First-principles data

Crystal & Case & Theory & Remark & Result \\
\hline
gas-phase reaction SnH2Et2 → SnHEt2 + H & - & a collision-limit estimate on PBE0-D3(BJ) & not checked against measurements & common logarithm of an upper bound on the high-pressure-limit rate constant in s⁻¹ at 200 °C -16.7; common logarithm of an upper bound on the high-pressure-limit rate constant in s⁻¹ at 300 °C -10.8; common logarithm of an upper bound on the high-pressure-limit rate constant in s⁻¹ at 400 °C -6.7 \\
α-Al2O3 with a hydroxylated (0001) facet carrying terminal OH at 5.1 nm⁻² and bridged OH at 5.1 nm⁻² & surface Al atom (bonded to 6 O; 3.3 Å below the surface's top heavy atom; one of 14 alike) & r²SCAN ΔSCF on r²SCAN+rVV10 geometries & - & Al 2p3/2 relative binding energy (substrate line set to zero) -0.26 eV; initial-state part of BE(Al 2p3/2) − BE(substrate Al 2p3/2) -0.38 eV; core-hole screening contribution to the Al 2p3/2 BE shift relative to the substrate signal 0.12 eV \\